Computed values

## pristine (100) surface of TiN, reaction Mo(PhEt)2 → C16H19Mo* + H* (by C-H scission, on the surface's metal atoms; Mo(PhEt)2 = bis(ethylbenzene)molybdenum) at a full inhibitor layer of 3-hexyne (bound by hexyne → C6H9* + ½ H2; 2.8 per nm²), less one molecule per cell,, surface cell area 1.78 nm², p = 10 Pa
transition-state theory on r2SCAN+rVV10 results
remark: not checked against measurements; a spectator ligand has slipped on or left its metal; an unconfirmed saddle; with estimated vibrations
base-10 logarithm of the reverse rate coefficient in s⁻¹ at 250 °C: 10.6

## methyl-terminated amorphous SiO$_2$ with residual OH (2.8 Si-CH$_3$ and 1.4 OH per nm²), a model of SiOCH, bis(cyclopentadienyl)cobalt adsorbed on a full inhibitor layer of (dimethylamino)trimethylsilane (bound by SiMe3(NMe2) + H* → SiC3H9* + C2H7N; 0.7 per nm²), 1.45 nm² periodic slab model
transition-state theory on optB88-vdW//r2SCAN+rVV10 results
remark: not checked against measurements; one patch of a glass that a learned potential made; the slab may have a lower form; with estimated vibrations
Arrhenius E$_a$ for molecular desorption at 250 °C: 0.66 eV
log10 of the molecular desorption rate constant in s⁻¹ at 150 °C: 8.2
log10 of the molecular desorption rate constant in s⁻¹ at 250 °C: 9.8
log10 of the molecular desorption rate constant in s⁻¹ at 350 °C: 10.8